Simulation summary

Crystal; Space group; Method; Result
Cs2NaPuF6; Fm-3m; r2SCAN; "magnitude of ms(Pu) with SOC 4.20 μB; total spin magnetic moment with spin-orbit coupling 4.85 μB per formula unit"
hexagonal Ga3RhSc8; P63mc, hexagonal; r2SCAN; product of resistivity and electron mean free path along the least favourable axis 547 ×10⁻¹⁶ Ω m²